First-principles data

Compound & Symmetry & Case & Functional & Remark & Result \\
\hline
tetragonal Au$_3$TiMg$_2$(101) & P4/mmm & slab thickness = 12.1 Å & TM & - & density of states within about 0.2 eV of the Fermi level 0.579 states/eV per atom; spin polarisation near the Fermi level 14.58 %; largest spin moment on one atom 0.814 μB \\
tetragonal Ir$_2$VNb$_4$Zr & P$\bar{4}$m2 & - & r2SCAN & - & volume 17 Å³/atom \\
ZrSn3Te7S & Pm & - & rev-vdW-DF2 & - & density 6.157 g/cm³; mean distance to the nearest neighbour 2.880 Å; lattice constant a 9.142 Å; lattice constant b 4.060 Å; lattice constant c 10.14 Å; β of the conventional cell 100.3 ° \\
monoclinic HgCd$_5$O$_6$ & C2/m & Au substituting for Cd (site 2 of 3), sublattice concentration 1/15 & r2SCAN & - & lattice constant a 5.922 Å; lattice constant b 9.972 Å; lattice constant c 5.911 Å; mean distance from the doped site to its 6 nearest neighbours 2.289 Å; change in volume per atom 1.710 % \\
Sr2SnSb2 & Cmc21 & - & r2SCAN & - & energy of formation -0.9 eV/atom \\
tetragonal Cu$_3$Ag$_7$(110) & P4mm & slab thickness = 6.0 Å & LDA & - & calculated band gap 0.0 eV \\
orthorhombic MoSi$_3$C$_4$ & Pmm2 & neutral missing Si atom (site 2 of 2), 32-atom simulation cell, with respect to the elemental phases & r2SCAN+SOC & - & defect formation energy 5.5 eV \\
orthorhombic Ir$_2$V$_3$ & Fmmm & - & r2SCAN & - & volume 14 Å³/atom \\
monoclinic Ni$_5$CoRh$_4$(100) & C2/m & slab thickness = 12.8 Å & PBEsol & - & work function 4.8 eV \\
rock salt scandium monoselenide & - & C substituting for Se, sublattice concentration 1/16 & HSE06 & - & density of states within about 0.4 eV of the Fermi level 0.489 states/eV per atom \\
Cu3AgPb2Te6 & P1 & - & r2SCAN & - & density of states within about 0.4 eV of the Fermi level 0.498 states/eV per atom; energy of mixing from Cu2PbTe3 and Ag2PbTe3 in the Imm2 structure 0.943 meV/atom \\
tetragonal AlTa$_8$ & I4/mmm & - & r2SCAN+SOC & - & density of states within about 0.4 eV of the Fermi level 0.978 states/eV per atom \\
orthorhombic ZnCa$_2$BaSe$_4$ & Cmcm & neutral Ca on the Zn site, 32-atom supercell & r2SCAN & - & calculated widest gap near the Fermi level 2.277 eV; calculated gap between filled and empty levels 2.277 eV \\
orthorhombic CdKRbCsF$_5$ & Imm2 & - & PBEsol & - & volume 20 Å³/atom \\
trigonal KBiS$_2$ (potassium bismuth sulfide) & P$\bar{3}$m1 & (10$\bar{1}$0) face, slab thickness = 14.0 Å & PBEsol & - & surface energy 0.3 J/m2 \\
monoclinic CrLiBr$_4$ & P2/m & sheet, layer number N = 1 & r2SCAN+rVV10 & - & net moment 0.5 μB/atom \\
tetragonal PdCaBN & P4/nmm & O substituting for N, sublattice concentration 1/8 & HSE06 & - & calculated gap between filled and empty levels 0.000 eV \\
orthorhombic Mg$_5$Si$_3$ & Fmmm & As substituting for Si (5-fold site), sublattice concentration 1/12 & r2SCAN & - & density of states within about 0.4 eV of the Fermi level 0.280 states/eV per atom \\
orthorhombic AuPtCa$_2$ & Amm2 & La substituting for Ca (next to 4 Au and 3 Pt), sublattice concentration 1/12 & r2SCAN & - & substitution energy -0.4 eV \\
tetragonal Zn$_8$Cu & I4/mmm & - & PBEsol & - & density of states within about 0.2 eV of the Fermi level 0.326 states/eV per atom \\
rhombohedral Al$_2$Ga$_4$N$_5$P & R3 & neutral P on the Al site (site 2 of 2), 24-atom supercell & LDA & - & calculated widest gap near the Fermi level 0.594 eV; calculated gap between filled and empty levels 0.594 eV \\
orthorhombic SnPb$_2$S$_3$ & Imm2 & - & SCAN & doubtful: it includes the strain energy of another functional's geometry & energy of formation -0.6 eV/atom \\
tetragonal Al$_2$Au$_3$Fe & P4/mmm & - & PBEsol+DMFT & - & largest lasting moment of a d shell in the paramagnet 2.581 μB; largest instantaneous moment of a d shell 2.737 μB \\
Mn3Fe4Co2Ni & Pmmm & (110) surface, 8.0 Å film & HSE06 & - & density of states within about 0.2 eV of the Fermi level 0.307 states/eV per atom; spin polarisation near the Fermi level -28.53 %; largest spin moment on one atom 3.916 μB \\
tetragonal Ag$_3$PdSc$_4$ & P4/mmm & - & HSE06 & - & density of states within about 0.4 eV of the Fermi level 0.598 states/eV per atom \\
triclinic Pt$_3$PdFe & P$\bar{1}$ & - & PBEsol+DMFT & - & largest lasting moment of a d shell in the paramagnet 2.873 μB; largest instantaneous moment of a d shell 3.018 μB \\
tetragonal Zn$_3$Zr$_2$Hf & P4/mmm & - & SOGGA & doubtful: it includes the strain energy of another functional's geometry & energy of formation -0.3 eV/atom \\
SiGeO4 & C2221 & - & HSEsol & - & calculated band gap 6.4 eV \\
orthorhombic PdSc$_3$O(110) & Cmcm & slab thickness = 12.7 Å & optPBE-vdW & doubtful: it includes the strain energy of another functional's geometry & surface energy 1.4 J/m2 \\
Rh2Pt & P-3m1 & (0001) surface, 6.6 Å film & r2SCAN & - & work function 5.1 eV \\
monoclinic Ag$_2$PtRhBa$_8$ & P2/m & neutral Rh on the Ag site, 24-atom simulation cell, with respect to the elemental phases & PET-OMat-S (machine-learned potential) & - & defect formation energy 0.3 eV \\
rhombohedral WNb$_3$C$_4$(11$\bar{2}$0) & R$\bar{3}$m & slab thickness = 4.7 Å & r2SCAN+SOC & doubtful: it includes the strain energy of another functional's geometry & surface energy 3.1 J/m2 \\